formula, space group, system, method, remark, result, experimental value
orthorhombic KGeO₂H, Cmcm, -, PBEsol, -, average electronic part of the relative permittivity 2.286; polarization-averaged long-wavelength refractive index 1.512, -
monoclinic calcium arsenide Ca₅As₈, C2/m, -, r2SCAN, doubtful, average electronic part of the relative permittivity 10.59; polarization-averaged long-wavelength refractive index 3.255, -
tetragonal strontium molybdate, -, -, SOGGA11, -, average electronic part of the relative permittivity 3.385; polarization-averaged long-wavelength refractive index 1.840; signed birefringence (n_ε − n_ω) 0.005, "refractive index = 1.94 (scheelite, single crystal)"
rhombohedral Rh₄Sb₃AsSe₄, R3, -, PBEsol, doubtful, average electronic part of the relative permittivity 22.79; polarization-averaged long-wavelength refractive index 4.774, -
tetragonal silver lithium indium selenide AgLiIn₂Se₄, I4̄, -, HLE16, -, average electronic part of the relative permittivity 5.101; polarization-averaged long-wavelength refractive index 2.259, -
monoclinic CaAs₂N₄, Cc, -, PBEsol, -, average electronic part of the relative permittivity 5.177; polarization-averaged long-wavelength refractive index 2.275, -
hexagonal K₂SeS, P6₃mc, "biaxially strained by +4.5% in the (0001) plane, cell otherwise fixed", PBEsol, doubtful, average electronic part of the relative permittivity 3.716; polarization-averaged long-wavelength refractive index 1.928, -
tetragonal Na₂LiSbSe₄, I4̄, -, AM05, -, average electronic part of the relative permittivity 5.508; polarization-averaged long-wavelength refractive index 2.347, -
CaPdBi2O6, R3, on the lattice of SrPdBi2O6, PBEsol, doubtful, average electronic part of the relative permittivity 7.527; polarization-averaged long-wavelength refractive index 2.744, -
tetragonal Sr₄AsBiO, I4mm, lattice parameters set to Sr₄PBiO values, PBEsol, doubtful, average electronic part of the relative permittivity 8.921; polarization-averaged long-wavelength refractive index 2.987, -
trigonal LaCoPoO₆, P312, "biaxial ε_∥ = +3%, (0001) plane", PBEsol, doubtful, average electronic part of the relative permittivity 10.48; polarization-averaged long-wavelength refractive index 3.238, -
triclinic RbVOBr₃Cl, P1, -, PBEsol, doubtful, average electronic part of the relative permittivity 4.500; polarization-averaged long-wavelength refractive index 2.121, -
MgCd2HgS4, Pm, +1.2% uniaxial strain along [001], PBEsol, doubtful, average electronic part of the relative permittivity 6.271; polarization-averaged long-wavelength refractive index 2.504, -
tetragonal BeCd₂S₂Se, I4̄m2, -, PBEsol, doubtful, average electronic part of the relative permittivity 6.683; polarization-averaged long-wavelength refractive index 2.585, -
monoclinic lutetium oxyfluoride, -, -, r²SCAN+D4, -, average electronic part of the relative permittivity 3.145; polarization-averaged long-wavelength refractive index 1.774, -
Cs3RbAs4H4, P1, -, PBEsol, doubtful: it relaxed to a cell whose proportions differ from the given one's by over 8%, average electronic part of the relative permittivity 5.328; polarization-averaged long-wavelength refractive index 2.308, -